First-principles data

compound  space group  case  method  substitutional energy [eV]
Zr3O  P6_322  Pb_Zr, 1 in 18  PET-OMAD-S (machine-learned potential)  0.77